{"compound": "Co4RhIr", "space_group": "P4/mmm", "method": "r²SCAN", "shear modulus [GPa]": 90}
{"compound": "NaBiW2O8", "space_group": "I-4", "method": "r2SCAN+rVV10", "volume [Å³/atom]": 13}
{"compound": "Sr3ON4", "space_group": "I4/mmm", "system": "(001) facet", "method": "r2SCAN+rVV10", "surface energy [J/m2]": 0.6}
{"compound": "Sr7Mn4O15", "space_group": "I4/mmm", "method": "r2SCAN+U", "net magnetic moment [μB/atom]": 0.0}
{"compound": "ordered Rb0.5Na0.5AlBiSb3", "space_group": "Pmn21", "system": "temperature: 600, bands: hse06, carriers: electrons, doping: 19", "method": "perturbation theory (r2SCAN)", "electronic permittivity, as AMSET was given it": 12.9}
{"compound": "MnCoGe", "space_group": "Ima2", "system": "(110) facet", "method": "r²SCAN", "work function [eV]": 4.2}
{"compound": "Sc3HfN4", "space_group": "Pm-3m", "method": "r²SCAN", "net magnetic moment [μB/atom]": 0.0}
{"compound": "BaAg4Cd", "space_group": "P-6m2", "system": "(11-20) facet", "method": "r²SCAN", "surface energy [J/m2]": 0.7}